Simulation summary

With BEEF-vdW, we obtain for C2 Nb1 Si1 in P6_3mc, no. 186 a heat of formation of 0.10 eV atom⁻¹.

With LDA, we obtain for TaNi2 in P6/mmm a heat of formation of -0.20 eV atom⁻¹.

Calculations on Te5 Tl2 in I4/m, no. 87 with r²SCAN yield a heat of formation of -0.09 eV atom⁻¹.

With r2SCAN+SOC, we obtain for Zr3MoSi2 in Fmm2 a heat of formation of -0.67 eV atom⁻¹.

With r²SCAN, we obtain for Cu1 O4 Sn3 in Amm2, no. 38 (remark: doubtful: it includes the strain energy of another functional's geometry) a heat of formation of -1.20 eV atom⁻¹.

Calculations on Al1 Au3 in P4/mmm, no. 123 with vdW-DF-cx yield a heat of formation of -0.20 eV atom⁻¹.

With BEEF-vdW, we obtain for Li3 S1 Sb1 Se3 in Cm, no. 8 a heat of formation of -0.85 eV atom⁻¹.

Calculations on NaBeP in P4/nmm with LAK yield a heat of formation of -0.54 eV atom⁻¹.

With PET-OMAD-S (machine-learned potential), we obtain for La2ScSi2 in Immm a heat of formation of -0.65 eV atom⁻¹.

With MS-B86bl, we obtain for HfMnAu4 in P4/mmm a heat of formation of -0.48 eV atom⁻¹.

Calculations on Au3 Zn1 in Pm-3m, no. 221 with PET-OMAD-S (machine-learned potential) yield a heat of formation of -0.15 eV atom⁻¹.

Calculations on Ga2 In1 Sn1 in Fm-3m, no. 225 with WC yield a heat of formation of 0.02 eV atom⁻¹.

Calculations on ZnIn2GeO6 in R3 with GGA-PBEsol yield a heat of formation of -1.61 eV atom⁻¹.

With AM05, we obtain for Hf4AlB2Te in P-6m2 a heat of formation of -0.55 eV atom⁻¹.

Calculations on Ga1 Ge1 Ti4 in P-6m2, no. 187 with HSE yield a heat of formation of -0.54 eV atom⁻¹.

With HSE, we obtain for I1 O5 Sr2 in C2, no. 5 a heat of formation of -1.62 eV atom⁻¹.

With optB88-vdW, we obtain for Cd2 F6 Sr1 in P-31m, no. 162 a heat of formation of -2.90 eV atom⁻¹.

Calculations on Ac1 As4 Cs2 La1 Li4 in C2/m, no. 12 with LDA (remark: doubtful: it includes the strain energy of another functional's geometry) yield a heat of formation of -0.92 eV atom⁻¹.

Calculations on HgZn4Te5 in R3m with GGA-PBEsol yield a heat of formation of -0.34 eV atom⁻¹.

With SevenNet-0 (machine-learned potential), we obtain for Al1 O6 Pb2 Ta1 in Pmm2, no. 25 a heat of formation of -2.23 eV atom⁻¹.

Calculations on HfIn2Ga in I-4m2 with HSE yield a heat of formation of -0.18 eV atom⁻¹.

With r2SCAN-L, we obtain for Mg1 Rh1 Ru1 Zr1 in F-43m, no. 216 a heat of formation of -0.58 eV atom⁻¹.

With RPA@r2SCAN, we obtain for As1 Cl1 Se1 in P3m1, no. 156 a heat of formation of -0.37 eV atom⁻¹.

Calculations on C1 Hf1 Si1 Sn1 in P3m1, no. 156 with LAK (remark: doubtful: it includes the strain energy of another functional's geometry) yield a heat of formation of 0.61 eV atom⁻¹.